compound & symmetry & functional & elastic constant C44 [GPa] & Poisson's ratio (Hill average) \\
\hline
ScAl3S4F4 & P3m1 & SevenNet-0+D3(BJ) (machine-learned potential) & 9.03 & 0.299 \\